Computed values

Compound & Symmetry & Functional & Result \\
\hline
ZrSn$_3$O$_8$ (zirconium tin oxide) & Cm & DFT-HSE06 & mean distance from Sn to its 6 nearest neighbours 2.077 Å; mean distance from Zr to its 6 nearest neighbours 2.109 Å \\
SnPb$_4$S$_2$Se$_3$ & Imm2 & DFT-r2SCAN & mean distance from Sn to its 6 nearest neighbours 2.991 Å \\
Ca$_3$Sn$_2$PbTe$_6$ (calcium tin lead telluride) & C2/m & DFT-HSE06 & mean distance from Sn to its 6 nearest neighbours 3.187 Å; mean distance from Pb to its 6 nearest neighbours 3.231 Å \\
SnGe3O8 & Immm & DFT-r2SCAN & mean distance from Sn to its 6 nearest neighbours 2.020 Å \\